We ran r2SCAN+rVV10 on the band of the antisymmetric C-H stretch of CH3 bonded to C (12 modes per cell) at the reacting site after the step Si-H* + Hf(NEt2)4 → Si-Hf(NEt2)3* + HNEt2 on Si(100)-(2×1):H with one H bonded to each Si of every dimer (A_cell = 1.2 nm²) (remark: not checked against measurements; the product may have lower forms) and found that its per-cell infrared absorption intensity for light polarized normal to the surface is 58 km/mol.

We ran PBEsol on r2SCAN+rVV10 geometries on an orthorhombic (Pca2_1) HfO2(111) ferroelectric capacitor with Ru(0001) electrodes at zero bias (6 cation planes thick, hcp Ru strained to fit the film, abrupt single-domain model, polarization counted from cubic fluorite, with 1/2 N added for each outermost cation at its top interface, polarized toward the top interface) (remark: not checked against measurements) and found that its Φn(top interface) − Φn(stoichiometric top interface) is 0.20 eV.

When an O atom (bonded to 4 Zn; 3.18 Å from the defect) at an O vacancy holding two H (charge +2; as one H on metal and a hydroxyl; the missing O was bonded to 4 Zn; nearest metals Zn at 1.9 Å, Zn at 1.9 Å, Zn at 2.1 Å, Zn at 3.2 Å and Zn at 3.4 Å) in amorphous oxide of In and Zn in the atomic ratio 1:3 is calculated with r2SCAN (remark: such values missed their lab check; a learned potential made the glass), the oxygen-17 quadrupolar coupling C_Q is -2.71 MHz and the η (EFG) is 0.56.

We ran r2SCAN molecular dynamics on the recoil ejection of HfF2 from the surface of (-111) facet of monoclinic HfO2, bare before replacement of O by 2 F at 10.7 nm⁻² (individual trajectory after a 10.88 eV surface-normal kick toward the vacuum on HfF2 as a whole, linked to the slab by 4 Hf–F bonds, its Hf located 1.63 Å below the uppermost atom, 1.31 nm² cell at 0 K) (remark: may be off, as the trajectory didn't conserve energy well) and found that its ΔE_pot at 16.85 fs is 1.04 eV, its ΔE_pot at 34.72 fs is 2.45 eV, its ΔE_pot at 55.72 fs is 3.73 eV, its ΔE_pot at 82.72 fs is 5.38 eV, its ΔE_pot at 109.72 fs is 6.12 eV and its ΔE_pot at 147.46 fs is 4.53 eV.

We ran r2SCAN on HSE06 geometries on a nearest-neighbor B(Al)–C(N) pair in AlN (charge +2, spin 1/2, about Cs symmetry, nucleus: N with 4 Al at 1.86 to 1.93 Å, 3.32 Å from the atom with the most spin, mean of 2 alike) (remark: the sign means little, as η is near 1) and found that its ¹⁴N quadrupole coupling constant e²qQ/h is 0.50 MHz.

When one N2 molecule in glassy Sc2O3 is calculated with rev-vdW-DF2 on r2SCAN+rVV10 geometries (remark: not checked against measurements; a learned potential made the glass; for the intact gas, which may also react with the glass; in some cells a lower path may be missing, or the gas is partly an ion, which semilocal DFT favours, or one of the path's saddles is unconfirmed, so the barrier may be too low), the median permeation activation energy EP (5 cells, maximum along the most favorable pathway through the glass, measured from the free gas) is 4.13 eV and the 5-cell median of the bottleneck energy on the easiest diffusion path through the glass, relative to the most stable site is 2.80 eV.

We ran TASK on r2SCAN geometries on Cl-doped GaN (P63mc, 2.78% of N sites substituted, 1.2×10²¹ cm⁻³) (periodic dopants in the neutral charge state, lattice vectors of the r2SCAN-relaxed undoped host, spin-orbit effects omitted) (remark: not checked against measurements; the Fermi level is uncertain) and found that its Fermi energy EF above the conduction-band minimum (CBM) is 1.745 eV.

When an interstitial Pt atom in fluorinated silicate glass (SiOF) containing 7% F (total charge +2, EF halfway between the band edges, sample mean over cells with the metal at each cell's lowest-energy site) is calculated with PBEsol on r2SCAN geometries (remark: not checked against measurements; the glass is a bond-switching model), the E_sol (ref. bulk Pt) is 6.92 eV and the solution energy relative to an isolated Pt atom is 0.50 eV.

When a nearest-neighbor Al(Zn)–Mg(Zn) pair in ZnO (charge +1, Cs symmetry, local vibrational mode: the 7th highest of 9, in a phonon gap) is calculated with r2SCAN (remark: its lab check passed, but had no case like this), the harmonic wavenumber ν̃ is 308 cm-1 and the harmonic vibrational wavenumber after ²⁴Mg → ²⁶Mg substitution of the defect Mg atom is 304 cm-1.

When a nearest-neighbor S(O)–S(O) pair in alpha-quartz SiO2 (charge +1, spin 1/2, about C2 symmetry, nucleus: O with 2 Si at 1.59 to 1.63 Å, 3.17 Å from the atom with the most spin, mean of 2 alike) is calculated with DD-PBE0 on HSE06 geometries, the isotropic ¹⁷O hyperfine constant A_iso is -0.72 MHz, the electron–nuclear dipolar coupling constant T for ¹⁷O (A∥ = A_iso + 2T) is -0.81 MHz, the ¹⁷O NQCC is -5.51 MHz and the atomic spin population (Voronoi partitioning) is 0.004 electrons.

When monolayer AlSe (GaSe type) on monolayer HfSe2, parallel-stacked, AbC AbbA (stacking order: bottom → top, anions: uppercase, in-plane lattices: strained to match) is calculated with rev-vdW-DF2 (remark: not checked against measurements; sensitive to the choice of valence shells), the interlayer distance between facing atomic planes is 3.112 Å.

When interstitial H near the interface of SiO2 on Si(110) (0.3 Å into the Si from interface 1, bonded to 1 Si at charge +1, bonded to 1 Si at charge -1, Fermi level at the VBM of Si, against H2 molecules) is calculated with HISS (remark: one site in one model; its rebonding leaves an atom further out short of a bond; not checked against measurements), the ΔEf, charge state 0 is 1.48 eV.

We ran optB88-vdW//rev-vdW-DF2 on the reaction SiHCl3* → SiHCl2* + Cl* on Si-terminated IrSi(011) (axes b < a < c) precovered with 3.8 PF3 per nm² (lateral cell area: 1.57 nm²) (remark: the same calculation in rev-vdW-DF2 missed its lab check on clean surfaces' barriers; a lower path, on which other bonds change too, may exist; the clean surface's value is doubtful) and found that its TS energy shift, covered minus clean surface, gas-referenced is 1.17 eV.

We ran DD-r2SCAN on Si on C's site next to a vacancy of C in 4H-SiC (P63mc) (in its lowest form at each charge) (remark: not checked against measurements) and found that its (+/2+) defect level above the top of the valence band is 1.34 eV, its dε(+2/+1)/dP, referenced to the VBM is -7 meV/GPa and its pressure coefficient of the depth of the (+2/+1) charge transition level below the conduction band edge is 10 meV/GPa.

We ran a mean-field microkinetic model on r2SCAN+rVV10//rev-vdW-DF2 (worse than guessing on published processes) on thermal ALD of Ru on Ru(10-15) from Ru(acac)2(CO)2, then O3 (doses: 10 Pa for 2 s then 100 Pa for 10 s, with 5 s purges, acac: acetylacetonate) (remark: this model missed its lab check; every site acts as a step edge in the model; the model has no sink for the precursor's carbon, so any that stays limits growth; saturation is unsure, as dense layers rebuild the surface) and found that its lowest deposition temperature within the ALD window, scanned from 50 to 400 °C is 175 °C.

We ran r2SCAN on cobalt at the Σ5 (001) twist grain boundary in face-centered cubic iridium (solute on the Ir site 1.2 Å away from the interface plane, boundary area of 0.74 nm² per solute atom) (remark: this method missed its lab check) and found that its energy change on moving the solute from a substitutional site in bulk Ir to the segregation site is -0.06 eV.

When the elementary step cyclo[C(CHCH3)CHCHCHCH]* + O* -> cyclo[C(CHCH2)CHCHCHCH]* + OH* on the Rh(100) surface is calculated with RPBE//rev-vdW-DF2 (remark: not checked against measurements), the ΔE of reaction with adsorbates at infinite separation is -0.29 eV.

When Mo on Al's site in α-Al2O3 (R-3c) (charge +1, spin 1, about C1 symmetry, nucleus: Mo with 6 O at 1.94 to 2.05 Å, part of the defect and with the most spin) is calculated with r2SCAN on HSE06 geometries (remark: not checked against measurements), the CQ(⁹⁵Mo) is -8.57 MHz.

When a Rh(Ga) center in monoclinic Ga2O3 (charge +1, spin 1/2, on the Ga site with 6 O at a mean 2.00 Å, about Cs symmetry, nucleus: O with 3 Ga at 1.90 to 2.13 Å and 1 Rh at 1.98 Å, 1.98 Å from the atom with the most spin) is calculated with PBEsol on HSE06 geometries (remark: the sign means little, as η is near 1), the ¹⁷O NQCC is 3.35 MHz.

We ran RPBE//rev-vdW-DF2 on Ni(CH2CHCH2)2 on the Al/Ni-terminated (110) surface of NiAl at an initial CH3CH(CH2)CH3 coverage of 2.1 nm⁻² (lateral cell area: 0.94 nm²) (remark: the same calculation in rev-vdW-DF2 missed its lab check on clean surfaces) and found that its binding energy to the surface (negative if bound) is 1.42 eV and its change in adsorption energy relative to the clean surface (positive = weaker binding) is 0.86 eV.

We ran r2SCAN on a free-standing 0.36 nm thick (101) film of Os2Al3 (I4/mmm) (6 atomic layers, both faces Al-terminated and cut 0.59 Å above the next Al layer, 300 K, current along [010], by projection on atomic spheres) and found that its G_layer/G_total (ballistic, layer 1 from the top, Al) is 3.1 %, its G_layer/G_total (ballistic, layer 2 from the top, Al) is 3.8 % and its G_layer/G_total (ballistic, layer 3 from the top, Os) is 43.2 %.

We ran r2SCAN on HSE06 geometries on Al on Zr's site next to N on O's site in HfZrO4 (Pc) (polar orthorhombic phase, Hf and Zr in alternate (001) planes, charge +3, spin 1/2, on the O site with 1 Hf and 2 Zr at a mean 2.11 Å, about C1 symmetry) and found that its total spin population on the Al atoms is 0.01 electrons, its total spin population on the Hf atoms is 0.02 electrons, its total spin population on the N atoms is 0.56 electrons, its total spin population on the O atoms is 0.40 electrons and its total spin population on the Zr atoms is 0.00 electrons.

We ran r2SCAN on HSE06 geometries on an Os(Si) center in beta-Si3N4 (charge +1, spin 1/2, about Cs symmetry, nucleus: Si with 4 N at 1.71 to 1.73 Å, 3.02 Å from the atom with the most spin, mean of 2 alike) and found that its atomic spin population (Voronoi partitioning) is 0.005 electrons.

When the surface reaction SiClN(C(CH3)(NCH3))(CH3)(ads) → SiN(C(CH3)(NCH3))(CH3)(ads) + Cl(ads) on CoSi2(110) (Co/Si termination) is calculated with harmonic transition-state theory on optB88-vdW//rev-vdW-DF2 (remark: the same calculation in rev-vdW-DF2 missed its lab check on barriers; the saddle is mainly another motion than the bond's breaking), the log10 of the forward rate coefficient in s⁻¹ at 200 °C is 2.8, the log10 of the forward rate coefficient in s⁻¹ at 300 °C is 4.5, the log10 of the forward rate coefficient in s⁻¹ at 400 °C is 5.7 and the base-10 logarithm of the per-site reverse rate constant in s⁻¹ at 300 °C and unit coverages is 2.6.